When Ge2N2O in Cmc21 is calculated with DFT-r2SCAN, the RMS atomic displacement (Ge, a axis, 298 K) is 0.069 Å, the Ge rms displacement from equilibrium along b, ⟨u_b²⟩^(1/2), at 298 K is 0.061 Å, the Ge c-axis RMS displacement at 298 K is 0.059 Å, the RMS atomic displacement (O, a axis, 298 K) is 0.070 Å, the O rms displacement from equilibrium along b, ⟨u_b²⟩^(1/2), at 298 K is 0.103 Å and the O c-axis RMS displacement at 298 K is 0.109 Å.